{"compound": "Lu2MgTiO6", "space_group": "No. 12", "method": "r²SCAN", "magnetization M [μB per atom]": 0.0}
{"compound": "Na2Ca3Cl8", "space_group": "No. 47", "method": "r2SCAN+rVV10", "magnetization M [μB per atom]": 0.0}
{"compound": "double perovskite BaSmCo2O5", "space_group": "No. 123", "method": "r2SCAN+U", "remark": "4f moments left out", "magnetization M [μB per atom]": 0.0}
{"compound": "TiB", "space_group": "No. 62", "method": "PBE", "magnetization M [μB per atom]": 0.0}